Simulation summary

crystal	space group	system	theory	remark	result
SrAu6Ge	R-3m	(11-20) surface, 6.9 Å film	PBEsol	-	theoretical energy gap 0.0 eV
copper iridium sulfide CuIrS2	-	(11-20) film, thickness ≈ 14 Å, indices referred to the ordered cell, Rh substituted for the outermost Ir	PBEsol	-	EA 5.1 eV
Sc-Pd-Sn compound ScPdSn	P-62m, no. 189	-	PBEsol	-	reflectivity at 589 nm 53.38 %; real part of the complex refractive index at 589 nm 3.829; extinction coefficient k at 589 nm 3.088; real part of the complex refractive index at 193 nm 1.237; extinction coefficient k at 193 nm 2.193
Ca-La-Cu-Ga compound Ca2LaCu4Ga2	C2/m, no. 12	-	HSE06	-	density of states N(E) averaged over approximately EF ± 0.2 eV 0.440 states/eV per atom
B20 ruthenium monosilicide	-	Ir_Ru defect, 25% Ir-doped	LDA	doubtful	net spin magnetic moment per cell 0.000 Bohr magnetons; largest atomic spin magnetic moment 0.000 Bohr magnetons
BaIrPdIn2	P4/nmm	neutral In vacancy (4-fold site), 30-atom cell	r2SCAN	-	density of states N(E) averaged over approximately EF ± 0.4 eV 0.475 states/eV per atom
CaO4Cl2	Ccce	-	r2SCAN+D3(BJ)	-	conduction-band effective mass 0.75 m_e
Mo2V2S7Se	P3m1	Sc substituting for Mo (site 1 of 2), 1 in 6	LDA	doubtful: it includes the strain energy of another functional's geometry	ΔE_sub 0.4 eV
Co-Zn-Al compound Co2ZnAl3	P4/mmm, no. 123	-	PBEsol+DMFT	-	maximum dynamically screened moment of a d shell in the paramagnetic state 0.230 Bohr magnetons; maximum equal-time d-shell moment 1.320 Bohr magnetons; mass enhancement factor 1.451
Dy-Zn-Al compound DyZnAl	P-62m, no. 189	-	MACE-MPA-0 (machine-learned potential)	-	volume per atom 20 Å^3/atom
cobalt cadmium nitride Co3CdN	Pm-3m, no. 221	O_N defect, 12.5% O-doped	TASK	-	density of states N(E) averaged over approximately EF ± 0.4 eV 0.745 states/eV per atom; spin polarization near EF -77.10 %; net spin magnetic moment per cell 30.87 Bohr magnetons; largest atomic spin magnetic moment 1.453 Bohr magnetons
yttrium zinc gallium germanide Y3ZnGa3Ge2	P-62m, no. 189	(10-10) surface, thickness t = 6.1 Å	PBEsol	-	density of states N(E) averaged over approximately EF ± 0.2 eV 0.319 states/eV per atom